r²SCAN+rVV10 run on C10H24Cl3CuN [No. 2] finished: net magnetization = 0.03 μB/atom
r²SCAN+U run on PuMn2RbBr8 [No. 147] finished: ΔE_f = -1.58 eV/atom
r²SCAN+rVV10 run on InRb3P2 [No. 2] finished: average partial charge on rubidium by Bader partitioning = 0.74 e, average partial charge on indium by Bader partitioning = 0.66 e, average partial charge on phosphorus by Bader partitioning = -1.44 e
r²SCAN+rVV10 run on USe2I2 [No. 2] finished: electron mass 3° off the [1−1−1] direction = 9.1 m₀, [1−11]-direction electron mass = 14 m₀
r²SCAN run on Al9Pt2Sr3 [No. 71] finished: average partial charge on strontium by Bader partitioning = 1.29 e, average partial charge on platinum by Bader partitioning = -3.80 e, average partial charge on aluminum by Bader partitioning = 0.41 e
r²SCAN run on Ti3GeO [No. 63] (remark: metallic, and in good metals electrons carry most of the heat) finished: Wiedemann–Franz electronic thermal conductivity at room temperature = 15 W m⁻¹ K⁻¹, K/G = 2.04, compressional wave velocity = 7.09 km/s, S-wave velocity V_S = 3.86 km/s, mean sound velocity v_m = 4.30 km/s, Debye characteristic temperature = 541 K, amorphous limit of the lattice thermal conductivity = 1.5 W m⁻¹ K⁻¹
r²SCAN run on Ga5Cu6Zr3 [No. 71] finished: spectral width of the hyperbolic regime = 0.00 eV, average imaginary part of the interband relative permittivity (800–2500 nm) = 39
r²SCAN run on Ga2Ag5Mg [No. 139] finished: average partial charge on magnesium by Bader partitioning = 1.58 e, average partial charge on silver by Bader partitioning = -0.31 e, average partial charge on gallium by Bader partitioning = -0.01 e
r²SCAN run on Zn3Ru4Nb2 [No. 164], 99Ru Mössbauer spectrum finished: mean IS (vs. metallic Ru) = -0.24 mm/s
r²SCAN+rVV10 shifted to the HSE06 gap run on TcK2CsBr8 [No. 10] finished: optical absorption edge at 10 μm⁻¹ (direct transitions only) = 0.78 eV, photovoltaic efficiency limit of a 0.5 μm film from direct optical transitions = 23.4 %
r²SCAN run on NiFe [No. 227] finished: reflectance (λ = 450 nm) = 61 %, reflectance (λ = 550 nm) = 62 %, reflectance (λ = 633 nm) = 60 %, reflectance (λ = 650 nm) = 60 %
r²SCAN run on Ti4MgS8 [No. 166] finished: ħω_p = 2.15 eV, root-mean-square Fermi velocity = 2.89 ×10⁵ m/s, ρ_0λ product = 32.3 ×10⁻¹⁶ Ω m², minimum plasma frequency = 1.95 eV, max. plasma freq. = 2.51 eV, product of bulk resistivity and mean free path (ρ_0λ) along the optimal axis = 24.1 ×10⁻¹⁶ Ω m²
HSE06 run on MnCu2O4 [No. 141] finished: theoretical smallest direct band-gap energy E_g,dir = 1.50 eV
r²SCAN+U run on TcCoLaO6 [No. 149] finished: shortest Co–O bond length = 1.89 Å, shortest Tc–O bond length = 1.91 Å, shortest La–O bond length = 2.45 Å
r²SCAN run on KLiMgO2 [C2/m] finished: effective mass of electrons = 0.47 m₀
r²SCAN run on Ag6Pd6Ba [No. 71] finished: perceptual lightness L* = 78, CIELAB red-green coordinate a* = 3, CIELAB yellow-blue coordinate b* = 6, CIE 1976 a,b chroma = 6